DFT results

1. Mg3SbAs [C2/c, #15]: r2SCAN+rVV10 volume 26 Å³/atom
2. Tl3Ge2F11 [I4/mmm, #139], element: F, temperature: 600, vacancies: 2: PET-MAD, by classical dynamics (remark: an upper limit) log₁₀ D*(F) (value or upper bound, 600 K, 2% F vacancies, uMLIP MD) -7.08 cm²/s